1. F atom transfer from adsorbed SiClF to the Si-terminated (112) surface of tetragonal MoSi₂, leaving SiCl*: harmonic transition-state theory on optB88-vdW//rev-vdW-DF2 (remark: the same calculation in rev-vdW-DF2 missed its lab check on barriers; the surface itself rearranges; the saddle has no imaginary mode on a rigid slab) log₁₀(k_−1/s⁻¹), reverse step, per site with θ = 1 for each reacting adsorbate, T = 300 °C 4.4
2. the reaction SiI3CH2CHCH2* → SiI2CH2CHCH2* + I* on Co/Si-terminated CoSi(100): harmonic transition-state theory on optB88-vdW//rev-vdW-DF2 (remark: the same calculation in rev-vdW-DF2 missed its lab check on barriers; a pose with a barely broken bond is lower) log₁₀(k_−1/s⁻¹), reverse step, per site with θ = 1 for each reacting adsorbate, T = 300 °C -2.4
3. cleavage of iodine from surface-bound SiClI₂, with SiClI and I both staying adsorbed, on TaSi₂(10-12) terminated by silicon: harmonic transition-state theory on r2SCAN+rVV10//rev-vdW-DF2 (remark: the same calculation in rev-vdW-DF2 missed its lab check on barriers; the surface itself rearranges) log₁₀(k_−1/s⁻¹), reverse step, per site with θ = 1 for each reacting adsorbate, T = 300 °C 7.5
4. the reaction MoO2(NH2)Cl* → MoO2(NH)Cl* + H* on Mo/N-terminated β-Mo2N(001): harmonic transition-state theory on rev-vdW-DF2 (remark: this method missed its lab check on barriers; the program warned about an electronic state) log₁₀(k_−1/s⁻¹), reverse step, per site with θ = 1 for each reacting adsorbate, T = 300 °C 3.2